{"formula": "CdTlAsBr6", "sg": "P312", "case": "(11-20) face, thickness t = 3.5 Å", "xc": "DFT-r2SCAN", "ionization energy [eV]": 6.67}
{"formula": "Ba-Ca-Mg-Sn compound BaCa2Mg2Sn2", "sg": "R-3m", "case": "(10-11) face, thickness t = 8.7 Å", "xc": "DFT-HSE06", "remark": "doubtful: it includes the strain energy of another functional's geometry", "surface energy per unit area [J/m2]": 0.74}
{"formula": "zircon-type yttrium vanadate", "case": "Ca incorporated on the vanadium sublattice, 1-in-6 replacement", "xc": "DFT-HSE06", "calculated energy gap between occupied and unoccupied states [eV]": 1.835, "total spin moment m_s of the cell [μ_B]": 1, "highest spin magnetic moment among all atomic sites [μ_B]": 0.680}
{"formula": "indium gallium aluminum nitride (InGa3Al2N6)", "sg": "P31m", "case": "neutral N-site vacancy (next to 2 Al, 1 Ga and 1 In), calculated in a cell of 36 atoms", "xc": "DFT-HSE06", "mean radial shift ⟨Δr⟩ of the defect's first neighbours (negative if inward) [Å]": -0.036, "displacement d_max of the most displaced host atom [Å]": 0.154}
{"formula": "Ca-Mg compound CaMg8", "sg": "I4/mmm", "case": "Cd incorporated on the Mg sublattice (next to 1 Ca and 11 Mg), 1-in-24 replacement", "xc": "optB86b-vdW", "electronic density of states near the Fermi level (within about 0.4 eV) [states/eV per atom]": 0.485}
{"formula": "TiPt3Cu2", "sg": "P2/m", "xc": "r²SCAN+SOC", "electronic density of states near the Fermi level (within about 0.4 eV) [states/eV per atom]": 0.397}
{"formula": "Sc2S3", "sg": "Fddd", "case": "(010) surface, 5.1 Å film", "xc": "HISS", "conduction band minimum below the vacuum level [eV]": 3.48}
{"formula": "yttrium scandium gallium nitride (Y2Sc3GaN6)", "sg": "C2/m", "case": "(1 0 0) face, thickness t = 6.9 Å", "xc": "HISS", "calculated minimum vertical band gap [eV]": 2.359}
{"formula": "Sn3Ta2S2Se8", "sg": "P3m1", "xc": "DFT (LDA)", "electronic density of states near the Fermi level (within about 0.4 eV) [states/eV per atom]": 0.314}
{"formula": "La8Ge3Se5", "sg": "R-3m", "xc": "DFT-PBEsol", "average volume per atom [A^3/atom]": 28.3}
{"formula": "scandium hafnium boride (Sc2HfB6)", "sg": "P6/mmm", "xc": "DFT-r2SCAN", "average volume per atom [A^3/atom]": 10.0}
{"formula": "Ti-Rh-Al compound TiRh2Al3", "case": "(110)-oriented film, slab thickness of about 8 Å, indexed in the ordered cell, Al atoms nearest the surface replaced with Ru", "xc": "DFT-PBEsol", "mean nearest-neighbor separation [Å]": 2.451, "distance between the outermost atomic planes [Å]": 6.684, "nearest-neighbour separation between a substitutional atom and the host film [Å]": 2.324}
{"formula": "Ti-Al compound TiAl2", "sg": "Cmmm", "case": "Ag incorporated on the Al sublattice (site 1 of 3), 1-in-24 replacement", "xc": "HSE03", "electronic density of states near the Fermi level (within about 0.4 eV) [states/eV per atom]": 0.395}
{"formula": "hafnium zirconium titanium sulfide (HfZr2TiS8)", "sg": "Pm", "case": "isolated sheet, 2-layer stack", "xc": "HISS", "calculated bandgap [eV]": 1.94}
{"formula": "Sc2Hf3N4", "sg": "P-3m1", "xc": "BEEF-vdW", "remark": "doubtful: it includes the strain energy of another functional's geometry", "formation energy [eV per atom]": -1.65}
{"formula": "Sc-Au-Zn-Al compound ScAuZnAl", "sg": "F-43m", "case": "(1 1 0) face, thickness t = 4.5 Å", "xc": "PET-MAD-S 1.6 (machine-learned potential)", "surface energy per unit area [J/m2]": 1.14}